At the r2SCAN+rVV10 level, Sn–Al–In–Ga–O glass (12.7 at.% Sn, 12 at.% Al, 7.5 at.% In, 5.2 at.% Ga and 62.5 at.% O) (remark: a learned potential made the glass) shows a Cahill-Pohl minimum thermal conductivity at 300 K of 1.1 W/(m K), a Cahill-Pohl minimum thermal conductivity at high temperature of 1.2 W/(m K), a longitudinal speed of sound of 5.74 km/s and a transverse speed of sound of 3.00 km/s. At the r2SCAN+rVV10 level, amorphous Zr67Y26Si7 oxynitride with 36% N (remark: a learned potential made the glass; this method failed its lab check; its conductivities tend to be low) shows a Allen-Feldman thermal conductivity at 300 K of 0.945 W/(m K) and a thermal diffusivity at 300 K of 0.401 mm²/s. At the r2SCAN with HSE06's shift level, GeSe glass (atomic ratio Ge:Se = 44:56) (remark: a learned potential made the glass; this method failed a lab check: Tauc gap, between like materials) shows a calculated Tauc gap of 1.139 eV. According to r2SCAN+rVV10, La–Al–O–N glass (21.9 at.% La, 20.2 at.% Al, 47.5 at.% O and 10.4 at.% N) (remark: a learned potential made the glass) has a Cahill-Pohl minimum thermal conductivity at 300 K of 0.87 W/(m K), a Cahill-Pohl minimum thermal conductivity at high temperature of 0.97 W/(m K), a longitudinal speed of sound of 5.21 km/s and a transverse speed of sound of 2.69 km/s. According to DFT-r2SCAN, glassy FeWBC (atomic ratio Fe:W:B:C = 66:15:10:9) (remark: a learned potential made the glass) has a density of 9.828 g/cm³, a mean coordination of 11.98, a mean bond length of 2.526 Å and a formation energy of 0.201 eV/atom. According to DFT-r2SCAN, glassy CoFeB (atomic ratio Co:Fe:B = 73:15:12) (remark: a learned potential made the glass) has a harmonic heat capacity (100 K) of 0.231 J/(g K), a harmonic heat capacity (150 K) of 0.320 J/(g K), a harmonic heat capacity (200 K) of 0.371 J/(g K), a harmonic heat capacity (250 K) of 0.401 J/(g K), a harmonic heat capacity (300 K) of 0.420 J/(g K) and a harmonic heat capacity (400 K) of 0.441 J/(g K). At the r2SCAN+rVV10 level, SiN:H glass (43 at.% Si, 31 at.% N and 26 at.% H, ρ = 2.495 g/cm³) (remark: a learned potential made the glass; this method failed its lab check; its conductivities tend to be low) shows a Allen-Feldman thermal conductivity (100 K) of 0.396 W/(m K), a Allen-Feldman thermal conductivity (150 K) of 0.580 W/(m K), a Allen-Feldman thermal conductivity (200 K) of 0.710 W/(m K), a Allen-Feldman thermal conductivity (250 K) of 0.804 W/(m K), a Allen-Feldman thermal conductivity (400 K) of 0.965 W/(m K) and a Allen-Feldman thermal conductivity (500 K) of 1.02 W/(m K). At the DFT-r2SCAN level, Sn22.4In13.1O64.5 glass (remark: a learned potential made the glass) shows a static dielectric constant of 15.398. At the r2SCAN+rVV10 level, GeTeSe glass (atomic ratio Ge:Te:Se = 34:16:50) (remark: a learned potential made the glass) shows an electronic dielectric constant of 8.40 and a static dielectric constant of 13.5. At the r2SCAN with HSE06's shift level, Hf–Ba–Al–Ta–O glass (18 at.% Hf, 6 at.% Ba, 5.7 at.% Al, 5.7 at.% Ta and 64.7 at.% O) (remark: a learned potential made the glass) shows a calculated Tauc gap of 5.225 eV and a refractive index at 633 nm of 1.965. According to r2SCAN+rVV10, Hf–Zr–Y–O–N glass (15.6 at.% Hf, 12.4 at.% Zr, 7.4 at.% Y, 59.4 at.% O and 5.2 at.% N) (remark: a learned potential made the glass; this method failed its lab check; its conductivities tend to be low) has a Allen-Feldman thermal conductivity (100 K) of 0.432 W/(m K), a Allen-Feldman thermal conductivity (150 K) of 0.604 W/(m K), a Allen-Feldman thermal conductivity (200 K) of 0.730 W/(m K), a Allen-Feldman thermal conductivity (250 K) of 0.819 W/(m K), a Allen-Feldman thermal conductivity (400 K) of 0.959 W/(m K) and a Allen-Feldman thermal conductivity (500 K) of 1.00 W/(m K). According to r2SCAN+rVV10, amorphous Si55C45 at 2.680 g/cm³ (remark: a learned potential made the glass) has a Cahill-Pohl minimum thermal conductivity at 300 K of 1.5 W/(m K), a Cahill-Pohl minimum thermal conductivity at high temperature of 2.2 W/(m K), a longitudinal speed of sound of 9.73 km/s and a transverse speed of sound of 6.20 km/s. At the DFT-HSE06 level, H on O's site in amorphous Nb2O5 (remark: this method missed its lab check; a learned potential made the glass; only 3 of 6 sites gave a value) shows a standard deviation over sites of the vertical level above valence band (charge -1 to 0) of 0.28 eV. According to r2SCAN+rVV10, amorphous Si71Al29 oxynitride with 71% N (remark: a learned potential made the glass) has a Cahill-Pohl minimum thermal conductivity at 300 K of 1.5 W/(m K), a Cahill-Pohl minimum thermal conductivity at high temperature of 2.2 W/(m K), a longitudinal speed of sound of 9.16 km/s and a transverse speed of sound of 5.26 km/s. At the r2SCAN+rVV10 level, AsS glass (atomic ratio As:S = 21:79) (remark: a learned potential made the glass) shows a harmonic heat capacity (100 K) of 0.327 J/(g K), a harmonic heat capacity (150 K) of 0.419 J/(g K), a harmonic heat capacity (200 K) of 0.478 J/(g K), a harmonic heat capacity (250 K) of 0.515 J/(g K), a harmonic heat capacity (300 K) of 0.539 J/(g K) and a harmonic heat capacity (400 K) of 0.566 J/(g K). At the r2SCAN+rVV10 level, In–Ge–Zn–O glass (25.5 at.% In, 8.6 at.% Ge, 5.1 at.% Zn and 60.7 at.% O) (remark: a learned potential made the glass; this method failed its lab check; its conductivities tend to be low) shows a Allen-Feldman thermal conductivity at 300 K of 0.729 W/(m K) and a thermal diffusivity at 300 K of 0.296 mm²/s. At the r2SCAN+rVV10 level, amorphous In85Sn15 oxide (remark: a learned potential made the glass; this method failed its lab check; its conductivities tend to be low) shows a Allen-Feldman thermal conductivity at 300 K of 0.807 W/(m K) and a thermal diffusivity at 300 K of 0.322 mm²/s. At the r2SCAN+rVV10 level, amorphous Ta54Si25Zr21 oxide (remark: a learned potential made the glass) shows a harmonic heat capacity (100 K) of 0.148 J/(g K), a harmonic heat capacity (150 K) of 0.221 J/(g K), a harmonic heat capacity (200 K) of 0.279 J/(g K), a harmonic heat capacity (250 K) of 0.324 J/(g K), a harmonic heat capacity (300 K) of 0.359 J/(g K) and a harmonic heat capacity (400 K) of 0.407 J/(g K). According to DFT-r2SCAN, amorphous Zr75Mo25 (remark: a learned potential made the glass) has a density of 7.20 g/cm³. According to r2SCAN+rVV10, Hf–Y–Zr–O glass (18.7 at.% Hf, 11.6 at.% Y, 4.9 at.% Zr and 64.7 at.% O) (remark: a learned potential made the glass) has a density of 7.474 g/cm³, a Young's modulus of 132.615 GPa, a mean coordination of the cations of 6.426, a mean bond length of 2.182 Å and a formation energy of -3.775 eV/atom. According to DFT-r2SCAN, glassy CoTaFeZr (atomic ratio Co:Ta:Fe:Zr = 72:11:10:7) (remark: a learned potential made the glass; some cells are partly ordered) has a harmonic heat capacity (100 K) of 0.197 J/(g K), a harmonic heat capacity (150 K) of 0.257 J/(g K), a harmonic heat capacity (200 K) of 0.287 J/(g K), a harmonic heat capacity (250 K) of 0.303 J/(g K), a harmonic heat capacity (300 K) of 0.312 J/(g K) and a harmonic heat capacity (400 K) of 0.322 J/(g K). According to r2SCAN+rVV10, BN:H glass (46 at.% B, 16 at.% N and 38 at.% H, ρ = 1.966 g/cm³) (remark: a learned potential made the glass) has a Cahill-Pohl minimum thermal conductivity at 300 K of 2.0 W/(m K), a Cahill-Pohl minimum thermal conductivity at high temperature of 3.5 W/(m K), a longitudinal speed of sound of 10.2 km/s and a transverse speed of sound of 5.79 km/s. According to r2SCAN+rVV10, GeSeS glass (atomic ratio Ge:Se:S = 6:37:57) (remark: a learned potential made the glass) has a mean Born charge (Ge) of 2.40 e, a mean Born charge (S) of -0.29 e and a mean Born charge (Se) of 0.05 e. At the r2SCAN+rVV10 level, Si–La–Ti–B–O glass (19.5 at.% Si, 10.6 at.% La, 3.5 at.% Ti, 1.8 at.% B and 64.6 at.% O) (remark: a learned potential made the glass) shows a Cahill-Pohl minimum thermal conductivity at 300 K of 0.90 W/(m K), a Cahill-Pohl minimum thermal conductivity at high temperature of 1.0 W/(m K), a longitudinal speed of sound of 5.01 km/s and a transverse speed of sound of 2.73 km/s.